{"formula": "TeAsI", "sg": "Cm", "case": "ordering with Pm symmetry, 50% of pairs unlike", "xc": "DFT (LDA)", "remark": "doubtful: it includes the strain energy of another functional's geometry", "energy relative to the P21/m ordering [meV per atom]": -10.98}